When P_i in molybdite (molybdic oxide) is calculated with DD-RSH-CAM (remark: this charge state isn't settled), the closest phosphorus–oxygen distance, charge state +5 is 1.51 Å, the closest phosphorus–oxygen distance, charge state +2 is 1.53 Å, the closest phosphorus–oxygen distance, charge state 0 is 1.53 Å and the closest phosphorus–oxygen distance, charge state -3 is 1.53 Å.